Computed values

HfZrSe₃S₃ (space group Pm, no. 6), O incorporated on the S sublattice (site 3 of 3), sublattice concentration 1/12 by MACE-MPA-0+D3(BJ) (machine-learned potential) => substitution energy E_sub -1.77 eV
ZrP2O7 (space group Pa-3), Cl substituting for O (next to 2 P), 1 in 28 by LAK (remark: doubtful: it includes the strain energy of another functional's geometry) => substitution energy E_sub 5.56 eV
chalcopyrite AgGaS₂ (space group I4̄2d, no. 122), Zn incorporated on the Ga sublattice, sublattice concentration 1/8 by PBE => substitution energy E_sub 0.83 eV
GeC (space group Cm, no. 8), Al incorporated on the Ge sublattice (site 5 of 5), sublattice concentration 1/15 by AM05 (remark: doubtful: it includes the strain energy of another functional's geometry) => substitution energy E_sub 0.27 eV
ScInAl₂N₄ (space group I4̄, no. 82), Pb incorporated on the In sublattice, sublattice concentration 1/4 by r2SCAN => substitution energy E_sub 2.57 eV
BAlN2 (space group P-4m2), Si substituting for Al, under -1% of biaxial strain in the (001) plane (on the ordered crystal's own axes), 1 in 8 by PBE (remark: doubtful: it includes the strain energy of another functional's geometry) => substitution energy E_sub 2.03 eV
Li₂BrCl (space group Imma, no. 74), Se incorporated on the Br sublattice (site 1 of 2), sublattice concentration 1/8 by PET-OMat-S (machine-learned potential) => substitution energy E_sub 2.34 eV
MoSeTe (space group P6̄m2, no. 187), P incorporated on the Se sublattice, sublattice concentration 1/8 by r²SCAN+rVV10 (remark: doubtful: it includes the strain energy of another functional's geometry) => substitution energy E_sub 1.18 eV